Mo(NH3)Cl* → Mo(NH2)Cl* + H* on the Mo/N-terminated β-Mo2N(001) surface
functional: rev-vdW-DF2
remark: this method missed its lab check
ETS − EIS, with the adsorbed reactant as initial state: 0.69 eV

RhCl(PF3)2(a) → Rh(PF3)2(a) + Cl(a) on the Rh(111) surface with a preadsorbed hydrogen density of 5.1 atoms/nm², 1.57 nm² cell
functional: rev-vdW-DF2
remark: this method missed its lab check on clean surfaces' barriers; it may split as it lands
ETS − EIS, with the adsorbed reactant as initial state: 0.12 eV

loss of one H atom from adsorbed CNH to the Ru(10-11) surface, leaving CN* and H*
functional: rev-vdW-DF2
remark: this method missed its lab check
ETS − EIS, with the adsorbed reactant as initial state: 0.76 eV

Al(CH3)F* → AlF* + CH3* on Mo(111)
functional: RPBE//rev-vdW-DF2
ETS − EIS, with the adsorbed reactant as initial state: 0.42 eV